First-principles data

cubic NiKCs2F6 (space group Fm-3m, cubic) by HSE -> magnetic moment per atom 0.1 μB per atom
Cu3Au-type Pd3Mn, (111)-oriented surface, 11.1 Å thick layer by MVS (remark: doubtful) -> density of states within about 0.2 eV of the Fermi energy 0.829 states/eV per atom
triclinic Y6S3Te2Se4 (space group P1, triclinic) by LDA (remark: doubtful: it includes the strain energy of another functional's geometry) -> energy relative to the composition-weighted average of Y2SSe2 and Y2STe2 in their R3m forms 13.23 meV/atom
tetragonal HgCd2SSe2 (space group I-4m2, tetragonal) by LDA (remark: doubtful: it includes the strain energy of another functional's geometry) -> E_f -0.5 eV per atom